Calculated properties

YPd2Ge2 (I4/mmm) by r2SCAN → bulk modulus 124 GPa